Simulation summary

We ran SevenNet-l3i5 (machine-learned potential) on the Ni-Pt-Al compound NiPtAl2 (space group P4/mmm) (-1.6% [001] uniaxial strain) (remark: doubtful: it relaxed to a cell whose proportions differ from the given one's by over 8%) and found that its lowest q = 0 optical phonon frequency ν_opt (minus sign if imaginary) is 33.17 cm^-1.